First-principles data

Nb [Im-3m, cubic], under (110)[1-11] shear, all other stress components relaxed
functional: r²SCAN
remark: the structure may change to another form before the highest stress
min. Nb-Nb distance at max. stress (neighbors defined at zero strain): 2.72 Å
longest Nb–Nb bond length at peak stress (bonds as defined in the unstrained crystal): 3.59 Å